formula & system & method & remark & classical hole-capture energy barrier from the crossing of the configuration-coordinate curves, initial charge 0 [eV] & Marcus activation energy for hole capture by the defect in charge state 0 [eV] \\
\hline
m-HfO2 & magnesium substituting for hafnium, spin magnetic moments of 1 and 0 μB in charge states +1 and 0, respectively & HISS & the same atoms are lower as another defect; the host also self-traps holes; from an extrapolated curve; such barriers missed their lab check, and real ones can be far lower & 0.02 & 0.03 \\